We ran PET-MAD-S 1.6 (machine-learned potential) on tetragonal AlGa<sub>4</sub>Sb<sub>5</sub> (I-4) and found that its volume is 29.0 Å³/atom.